Computed values

Task: estimate the r2SCAN+rVV10 result for the reaction Al* + pyridine(g) → Al(py)* (py = pyridine) at a top Al atom (originally bonded to 3 F and 3 O) on fluorinated α-Al$_2$O$_3$ (0001) surface with an F coverage of 10.2 nm⁻² (in a rebuilt form of the surface, 1.37 nm² cell) (remark: not checked against measurements; a state may be metastable; the starting site has a lower form; the surface has many rebuilt forms, and lower ones may exist).
Answer: reaction energy of ligand uptake -2.48 eV

Task: estimate the optB88-vdW//r2SCAN+rVV10 result for the reaction O-H* + MoOF4 → O-MoOF3* + HF on amorphous Ta2O5 with 4.7 OH per nm² (1.27 nm² cell) (remark: r2SCAN+rVV10 missed its lab check on barriers; a lower path may exist; a proton moves first, over the path's highest saddle; one patch of a glass that a learned potential made; the slab has a lower form).
Answer: transition-state energy (relative to the separated reactants, after a proton's move) -1.19 eV and transition-state energy of a proton's move on adsorption (relative to the separated reactants) -1.16 eV

Q: What does rev-vdW-DF2 give for an ordered monolayer of the alkyne C6H10 (Si-H* + R-C≡CH → Si-CH=CHR*, R = butyl) on Si(111), with one H on each top Si atom (5.21 molecules per nm², 2 per cell)?
A: The number of tail bonds in the gauche conformation is 0 per cell, the average number of molecule–surface bonds is 1 per molecule and the bond length ⟨r(C_mol–Si_surf)⟩ is 1.88 Å.

Task: estimate the RPBE ΔSCF on r2SCAN+rVV10 geometries result for a surface Rh atom (bonded to 9 Rh, and to 2 C of the adsorbate; 0.2 Å above the adsorbate-free surface's top heavy atom; one of 2 alike) beside the adsorbed product of the step RuCp2 → Ru(C5H5)* + C5H5* on bare Rh(111) (coverage 1.01 per nm²) (remark: its lab check passed, but had no case like this; the product may have lower forms).
Answer: binding energy E$_b$ of the rhodium 3d5/2 level with respect to the Fermi energy after calibration to one experimental line 307.19 eV and ΔE$_B$(Rh 3d5/2) relative to the substrate line -0.03 eV

Q: What does hybrid DFT (HSE06) give for C at the Al position (C$_{Al}$) in ordered In$_{0.75}$Al$_{0.25}$As in P-43m (an ordered alloy) (remark: this method missed its lab check)?
A: The max. stable charge state q is 1 e and the lowest thermodynamically stable charge state is 0.00 e.

Q: What does RPBE give for a regular Ga-O bond near the interface of amorphous Al2O3 on amorphous In3GaZn2O8 (0.4 Å into the amorphous Al2O3 from interface 1, total charge 0, reaction: Ga-O + H2O → Ga-OH + H-O) (remark: one path at one site in one model; may include a change elsewhere in the stack; the products have a lower arrangement; not checked against measurements)?
A: The activation energy for the reverse reaction, E$_a$,r is 0.17 eV and the reaction energy, ΔE is 0.85 eV.

Task: estimate the DFT (r2SCAN) result for YCoSi2 in Cmcm (r2SCAN structure, axes c < a < b).
Answer: ballistic conductance per unit area across the (001) plane 0.751 ×10¹⁵ S/m², ballistic conductance per unit area across the (100) plane 0.622 ×10¹⁵ S/m², ballistic conductance per unit area across the (010) plane 0.318 ×10¹⁵ S/m², ballistic conductance per unit area across the (110) plane 0.612 ×10¹⁵ S/m², ballistic conductance per unit area across the (101) plane 0.697 ×10¹⁵ S/m² and ballistic conductance per unit area across the (011) plane 0.736 ×10¹⁵ S/m²

Task: estimate the r2SCAN+rVV10//rev-vdW-DF2 result for the reaction MoHCp(CO)3* → MoH(CO)3* + (Cp)* on Mo(110) (remark: this method puts whole depositions too far uphill).
Answer: reaction energy for separately adsorbed reactants and products -0.35 eV

Task: estimate the HSE06 ΔSCF on r2SCAN+rVV10 geometries result for a surface O atom (bonded to Zn, and to Si of the adsorbate; accepting an H bond from O; 0.7 Å above the adsorbate-free surface's top heavy atom) beside reacted SiMe3Cl (split into C3H9Si (on O) and Cl (on Zn)) on hydroxylated wurtzite ZnO(0001), with 5.6 bridging OH per nm² (coverage 0.92 per nm²) (remark: its lab check passed, but had no case like this; the slab has an unscreened polarization field; the slab's own field lowers the top's lines by roughly 0.2 eV against the substrate's; other products may be lower).
Answer: O 1s core-electron binding energy (CEBE) from the adsorbate-free substrate's vacuum level on a scale anchored to one measured line 533.22 eV and ΔE$_B$(O 1s) relative to the substrate line 0.10 eV

Task: estimate the scalar-relativistic ωB97M-V result for an isolated pair of neutral Zr and Ag atoms (lowest electronic state found, relative to the separate atoms) (remark: not checked against measurements).
Answer: potential energy of interaction with the atoms 1.3 Å apart 53.12 eV, potential energy of interaction with the atoms 1.4 Å apart 34.61 eV, potential energy of interaction with the atoms 1.5 Å apart 22.61 eV, potential energy of interaction with the atoms 1.6 Å apart 14.78 eV, potential energy of interaction with the atoms 1.8 Å apart 6.127 eV and potential energy of interaction with the atoms 2 Å apart 2.079 eV

Task: estimate the RPBE + dilute-defect thermodynamics with r2SCAN vibrations result for antisite Al on the Zr sublattice (Al$_{Zr}$) in Zr$_4$Al$_3$ intermetallic in P6/mmm (site of multiplicity 2 and symmetry 6mm) (remark: not checked against measurements).
Answer: log₁₀ of the thermal-equilibrium defect concentration per lattice site at 400 °C at exact stoichiometry -10.2, log10 of the equilibrium defect concentration per lattice site at 400 °C with 0.2 at.% excess Al -3.3 and log10 of the equilibrium defect concentration per lattice site at 400 °C with 0.2 at.% excess Zr -17.1

Task: estimate the DFT (r2SCAN) result for one Cu interstitial in porous carbon-doped oxide (SiCOH) with a methyl-to-Si ratio of 2/3 (charge 0, mean over cells' lowest sites) (remark: this method missed its lab check; the glass is a bond-switching model).
Answer: d$_{NN}$ of Cu 2.09 Å

Q: What does rev-vdW-DF2 give for the reaction Al(CH3)2* + CuI* → Al(CH3)2I* + Cu* on Cu(111) (remark: this method puts whole depositions too far uphill)?
A: The reaction energy for separately adsorbed reactants and products is -0.07 eV.

Q: What does r2SCAN on r2SCAN+rVV10 geometries give for a surface F atom (bonded to Hf; level with the surface's top heavy atom; one of 3 alike) of monoclinic HfO$_2$ (-111) surface after fluorination (18.3 × 10¹⁴ F atoms/cm²) (remark: the surface is metastable, as it has a lower form)?
A: The F Bader charge (ground state) is -0.65 e and the Bader atomic charge q(F) in the core-hole final state, hole charge counted is 0.06 e.

Q: What does r2SCAN+rVV10 give for wurtzite GaN with Zn on 8.33% of the cation sites and Ti on 8.33% of the cation sites ((0001) film at -2% biaxial strain, one quasi-random Ga40Zn4Ti4N48 cell)?
A: The average Born effective charge of Ga perpendicular to the c axis is 2.66 e, the mean BEC of Ga along c is 2.82 e, the average Born effective charge of Zn perpendicular to the c axis is 1.83 e, the mean BEC of Zn along c is 2.13 e, the average Born effective charge of Ti perpendicular to the c axis is 3.50 e and the mean BEC of Ti along c is 3.96 e.

Task: estimate the r2SCAN + SOC + Boltzmann transport with a constant relaxation time result for Hf2Ni3Si4 in Cmce (r2SCAN structure, axes a < c < b) (remark: the same calculation in r2SCAN missed its lab check on Hall coefficients for a constant mean free path; a component's sign depends on the scattering that is assumed; so anisotropic that a polycrystal's value can lie far from the mean).
Answer: ordinary Hall coefficient R$_0$ at 295 K in a weak field parallel to a (negative for electron-like carriers) 14.5 ×10⁻¹⁰ m³/C, low-field Hall coefficient R$_0$ for H ∥ b at T = 295 K 2.86 ×10⁻¹⁰ m³/C, weak-field ordinary Hall constant at 295 K for a c-axis field (positive if hole-like) 1.51 ×10⁻¹⁰ m³/C and 295 K ordinary Hall coeff. (low field, avg. over directions, − for electrons, + for holes) 6.29 ×10⁻¹⁰ m³/C

Task: estimate the optB88-vdW//rev-vdW-DF2 result for the reaction CN* → C* + N* on Mo/Si-terminated tetragonal MoSi2(110) (remark: not checked against measurements).
Answer: reaction energy for separately adsorbed reactants and products -1.38 eV

Q: What does RPBE//rev-vdW-DF2 give for Ni(NO)(ads) on NiSi(111) with Ni/Si termination (remark: the same calculation in rev-vdW-DF2 missed its lab check; some starts fell apart, so it may be short-lived)?
A: The formation energy (reference phases: Ni(s), NH$_3$(g), H$_2$O(g), H$_2$(g)) is 1.79 eV.

Task: estimate the r2SCAN + harmonic transition-state theory result for threefold-coordinated Ge atom bonded to two Ge and one O, close to the Al$_2$O$_3$/Ge(001) interface (0.3 Å into the Ge from interface 2, the lower (001) face of Ge against Al2O3, total charge 0, reaction: Ge• + HF → Ge-F + H) (remark: one path at one site in one model; the released atom ends up bonded, not free; a doubtful saddle; no saddle lies above both ends; only H's modes are counted; no tunnelling; not checked against measurements).
Answer: k$_r$,H/k$_r$,D at 125 °C 1.3 and k$_r$,H/k$_r$,D at 400 °C 1.2

Q: What does r2SCAN+rVV10//rev-vdW-DF2 give for SiHN(C(CH3)(NCH(CH3)2))(CH(CH3)2) adsorbed on Si-terminated CoSi2(111) (remark: the same calculation in rev-vdW-DF2 missed its lab check)?
A: The formation energy w.r.t. CH$_4$(g) + NH$_3$(g) + SiH$_4$(g) + H$_2$(g) is 5.30 eV.

Q: What does r2SCAN-D4//ωB97X-D3(BJ) give for gaseous NiCl2(SMe2) (name: dichloro(dimethyl sulfide)nickel) (remark: not checked against measurements; a ground state's spin is unsure)?
A: The first adiabatic ionization energy is 8.59 eV.

Task: estimate the ωB97M-V//ωB97X-D3(BJ) result for gaseous W(CH3CH(CH3)O)Cl4.
Answer: lowest-energy spin multiplicity 2

Q: What does B2GP-PLYP-D3(BJ)//ωB97X-D3(BJ) give for the gas-phase dissociation GeMe3(NEtMe) → GeMe2(NEtMe) + CH3 (remark: not checked against measurements)?
A: The BDE at 0 K is 3.23 eV.

Q: What does DFT (r2SCAN) give for an In atom (bonded to 5 O; 3.79 Å from the defect) at interstitial H (charge -1; as a hydroxyl; nearest metals In at 2.6 Å, In at 2.6 Å, Zn at 2.7 Å, Zn at 2.8 Å and Zn at 3.0 Å) in amorphous InGaZnO_x (In/Ga/Zn molar ratio 2/1/2) (remark: such values missed their lab check, which had only other elements; a learned potential made the glass; it may ionize in a larger cell; metals trap two of the electrons, and in HSE06 such forms are almost never as stable as charge +1; includes a lasting rearrangement of the glass; the sign means little, as η is near 1)?
A: The C_Q (e²qQ/h) of ¹¹⁵In is -210 MHz and the η (EFG) is 0.90.

Q: What does HSE06 on r2SCAN+rVV10 geometries give for rock salt GaN with Zn on 4.17% of the cation sites and Si on 4.17% of the cation sites (stress-free, one quasi-random Ga44Zn2Si2N48 cell) (remark: this method missed its lab check)?
A: The computed band gap (counting any defect levels) is 1.75 eV.

Q: What does RPBE//r2SCAN+rVV10 give for the reaction Ca* + 2 F* + NH3(g) → Ca vacancy + CaF2(NH3)(g) at a top Ca atom (originally bonded to 7 F) on CaF$_2$ (111) (1.52 nm² cell) (remark: not checked against measurements)?
A: The ΔE$_{rxn}$ per atom removed (overall reaction) is 3.98 eV.

Q: What does DFT (r2SCAN) give for antisite Ga on the N sublattice (Ga$_{N}$) in wurtzite GaN (net spin 1 μB at charge -1 and 0 μB at charge -2) (remark: the carrier changes its orbital on the way; one charge would lose its carrier to a band; from an extrapolated curve; such barriers missed their lab check, and real ones can be far lower)?
A: The classical thermal barrier for hole capture from the 1D configuration-coordinate model, starting charge state -2 is 2.31 eV.

Task: estimate the ωB97X-D3(BJ) result for the gas-phase protolysis RhCl(PF3)2 + N2H4 → Rh(NH2NH)(PF3)2 + HCl.
Answer: Rh-N distance (new bond, first product) 2.01 Å, MBO(Rh–N) for the new bond in the first product 1.30, first product's Hirshfeld charge on rhodium 0.05 e, newly formed H–Cl bond distance in product 2 1.28 Å and Mayer bond order of the new H-Cl bond in the second product 0.99

Q: What does DFT (r2SCAN) give for an O atom (bonded to 1 In, 1 Ga and 1 Zn; 2.99 Å from the defect) at interstitial H (charge -1; as a hydroxyl; nearest metals Zn at 2.5 Å, Zn at 2.6 Å, Zn at 2.6 Å, In at 2.9 Å and In at 2.9 Å) in amorphous InGaZnO_x (In/Ga/Zn molar ratio 5/1/3) (remark: not checked against measurements; a learned potential made the glass; metals trap two of the electrons, and in HSE06 such forms are almost never as stable as charge +1; includes a lasting rearrangement of the glass; without the cell's charged background, about 0.2 eV higher per unit of positive charge; with the core hole its sign may differ)?
A: The O 1s binding energy shift in the initial-state approximation, relative to the O mean in the pristine film is -0.54 eV and the O 1s binding energy shift without final-state effects, relative to the same atom in the absence of the defect is 0.10 eV.

Task: estimate the rev-vdW-DF2 result for breakup of surface-bound I2 into 2 adsorbed I on NbSi$_2$(10-12) terminated by Si (remark: not checked against measurements).
Answer: reaction energy for separately adsorbed reactants and products -2.66 eV

Q: What does r2SCAN-D4//ωB97X-D3(BJ) give for the insertion SiH$_3$CH$_3$(g) + SiH$_2$(g) → CH$_3$SiH$_2$SiH$_3$(g) (remark: the same calculation in ωB97M-V missed its lab check on activation energies)?
A: The activation enthalpy at 298 K relative to the separated reactants on the singlet surface is -84.8 kJ/mol.

Q: What does CCSD(T)//ωB97X-D3(BJ) give for the gas-phase dissociative electron attachment e⁻ + Li(dmae) → Li + dmae⁻ (dmae: 2-dimethylaminoethoxo) (remark: not checked against measurements)?
A: The thermochemical onset at 0 K is 2.55 eV.